{"compound": "Al₃Cu₇Ag₂", "space_group": "Imm2, no. 44", "system": "V_Cu[0] (site 2 of 4), 36-site supercell", "method": "PBEsol", "density of states within about 0.4 eV of the Fermi level [states/eV per atom]": 0.273}